DFT results

Calculations on Co4P4SeS3 in R3 with HSE06 (remark: doubtful: it includes the strain energy of another functional's geometry) yield an enthalpy of mixing ΔH_mix from the P213 end members CoPS and CoPSe of 11.31 meV/atom.

With HSE06, we obtain for Co4P4Se3S in R3 (remark: doubtful: it includes the strain energy of another functional's geometry) an enthalpy of mixing ΔH_mix from the P213 end members CoPS and CoPSe of 10.62 meV/atom.